{"formula": "trigonal Cs2MgCdBr6", "sg": "P-3m1", "case": "1/1 superlattice", "xc": "DFT (PBEsol)", "volume per atom [Å^3/atom]": 32.8}
{"formula": "rhombohedral LaAgO2", "sg": "R-3m", "xc": "r2SCAN meta-GGA", "volume per atom [Å^3/atom]": 19.4}
{"formula": "Y3Si2F", "sg": "P-4m2", "xc": "DFT (PBE)", "volume per atom [Å^3/atom]": 23.6}
{"formula": "TiPtSiGe", "sg": "P21", "case": "2 + 2 superlattice", "xc": "optB88-vdW", "volume per atom [Å^3/atom]": 16.5}
{"formula": "CuPt-ordered GaP0.5As0.5", "xc": "MACE-MPA-0 (machine-learned potential)", "volume per atom [Å^3/atom]": 22.2}
{"formula": "CoNiSi2Ge2", "sg": "R3m", "case": "4 + 4 superlattice", "xc": "DFT-LDA", "volume per atom [Å^3/atom]": 13.3}
{"formula": "tetragonal Pb2Sn2Se2TeS", "sg": "P4/mmm", "case": "2/2 superlattice", "xc": "SevenNet-l3i5 (machine-learned potential)", "volume per atom [Å^3/atom]": 29.6}
{"formula": "Pb4SSeTe2", "sg": "Pm", "xc": "DFT (PBE)", "volume per atom [Å^3/atom]": 32.8}